In experiments on ZnS (P63mc), a = 3.814, c = 12.46 Å (4H). In experiments on ZnS (phase not stated), the density is 4.09 g/cm³ (Irtran 2).
Q: What does DFT-PBEsol give for 4H-ZnS?
A: The density is 4.216 g/cm³, the mean distance to the nearest neighbour is 2.318 Å, the lattice constant a is 3.783 Å, the lattice constant c is 12.39 Å and the shortest distance from Zn to another atom is 2.317 Å.

Q: What does DFT-PBE give for AuCu7O4 (C2/m)?
A: The density is 6.951 g/cm³, the mean distance to the nearest neighbour is 1.889 Å, the lattice constant a is 6.235 Å and the lattice constant b is 6.150 Å.

Q: What does DFT-PBE give for PdPt2S3 (Cmc2_1)?
A: The density is 8.934 g/cm³, the mean distance to the nearest neighbour is 2.326 Å, the lattice constant a is 3.593 Å, the lattice constant b is 20.81 Å, the lattice constant c is 5.895 Å and the mean distance from the S site to its 6 nearest neighbours is 2.693 Å.

Experimentally, SiC (phase not stated, 6-layer polytype) has a density of 3.22 g/cm³ (ceramic, hot-pressed armor grade SiC-N, mixed 6H, 15R, 3C polytypes).
Q: What does rev-vdW-DF2 give for rock-salt SiC (Fm-3m)?
A: The density is 3.997 g/cm³, the mean distance to the nearest neighbour is 2.027 Å, the lattice constant a is 4.054 Å and the shortest distance from Si to another atom is 2.027 Å.

Task: estimate the DFT-PBEsol result for Zr3TiO8 (I-42m).
Answer: density 5.694 g/cm³, mean distance to the nearest neighbour 1.980 Å, lattice constant a 5.025 Å and mean distance from the Zr site to its first shell of neighbours 2.122 Å

Q: What does DFT-PBEsol give for TeMoO6 (P4/mbm)?
A: The density is 5.097 g/cm³, the mean distance to the nearest neighbour is 1.900 Å, the lattice constant a is 5.238 Å, the lattice constant c is 7.588 Å and the mean distance from the Te site to its 5 nearest neighbours is 1.918 Å.

Q: What does DFT-PBEsol give for Sr2HfTaO6 (I4/m)?
A: The density is 7.927 g/cm³, the mean distance to the nearest neighbour is 2.140 Å, the lattice constant a is 5.686 Å, the lattice constant c is 8.172 Å and the mean distance from the Ta site to its 6 nearest neighbours is 2.010 Å.

Task: estimate the PBE+D3(BJ) result for HfSSe (P63mc).
Answer: density 6.901 g/cm³, mean distance to the nearest neighbour 2.580 Å, lattice constant a 3.660 Å, lattice constant c 12.01 Å and mean distance from the Hf site to its 6 nearest neighbours 2.602 Å